Computed values

formula, case, method, remark, "infrared intensity (per cell, field normal to the surface) [km/mol]"
a-SiO2 (4.1 OH/nm²), "band of the Si-O stretch of OH bonded to Si (mixed with the motion of the slab's own bonds; the lower in wavenumber of 2 such; 4 modes per cell) at the reacting site before the step O-H* + Si(nPr)(OMe)3 → O-Si(OMe)3* + C3H8, supercell cross-section 1.5 nm²", rev-vdW-DF2, "not checked against measurements; one small patch, and a learned potential made the glass", 250